CsNdCuTe3 in No. 63 / r2SCAN / ρ_calc: 5.40 g/cm^3 / E_hull (compound itself excluded from the hull): 59 meV per atom / density of states at the Fermi level: 0.77 per eV per atom
PbIn31N32 in Pm-3m / r2SCANh / ρ_calc: 8.68 g/cm^3 / E_hull (compound itself excluded from the hull): 211 meV per atom
CaPtCu in Pnma / r2SCAN+rVV10 / ρ_calc: 8.93 g/cm^3 / E_hull (compound itself excluded from the hull): 107 meV per atom / E_coh per atom: 4.72 eV atom⁻¹ / density of states at the Fermi level: 0.37 per eV per atom
rock-salt PbPo / r2SCAN+rVV10 / ρ_calc: 9.51 g/cm^3 / E_hull (compound itself excluded from the hull): -144 meV per atom / E_coh per atom: 3.10 eV atom⁻¹ [experiment: density 9.6 g/cm³ (halite)]
Y16Si31P in No. 42 / r2SCAN / ρ_calc: 4.16 g/cm^3 / E_hull (compound itself excluded from the hull): 119 meV per atom / E_coh per atom: 5.02 eV atom⁻¹ / density of states at the Fermi level: 0.43 per eV per atom
ScZr2In in No. 139 / r2SCAN+rVV10 / ρ_calc: 6.38 g/cm^3 / E_hull (compound itself excluded from the hull): 31 meV per atom / E_coh per atom: 5.01 eV atom⁻¹ / density of states at the Fermi level: 0.73 per eV per atom
Cu18Sc17VO36 in No. 164 / r2SCANh / ρ_calc: 4.64 g/cm^3 / E_hull (compound itself excluded from the hull): 8 meV per atom
CaZrNi2As2 in No. 194 / r2SCAN+rVV10 / ρ_calc: 6.36 g/cm^3 / E_hull (compound itself excluded from the hull): -8 meV per atom / E_coh per atom: 4.99 eV atom⁻¹ / density of states at the Fermi level: 0.35 per eV per atom
wolframite-type ScTaO4 / r2SCAN+rVV10 / ρ_calc: 6.95 g/cm^3 / E_hull (compound itself excluded from the hull): -74 meV per atom / E_coh per atom: 7.52 eV atom⁻¹
Ca3Cu4Sn4 in No. 71 / r2SCAN / ρ_calc: 5.99 g/cm^3 / E_hull (compound itself excluded from the hull): 39 meV per atom / E_coh per atom: 3.56 eV atom⁻¹ / density of states at the Fermi level: 0.46 per eV per atom
Bi3AuSe2 in No. 164 / r2SCAN / ρ_calc: 9.51 g/cm^3 / E_hull (compound itself excluded from the hull): 49 meV per atom / E_coh per atom: 2.75 eV atom⁻¹ / density of states at the Fermi level: 0.40 per eV per atom
NaIrO3 in No. 63 / r2SCAN / ρ_calc: 7.84 g/cm^3 / E_hull (compound itself excluded from the hull): -7 meV per atom / E_coh per atom: 4.53 eV atom⁻¹ / density of states at the Fermi level: 0.47 per eV per atom